Computed values

PBEsol run on YScNb2O8 (yttrium scandium niobium oxide) (P2), +1.5% isotropic strain within the (001) plane finished: volume = 11.8 A^3/atom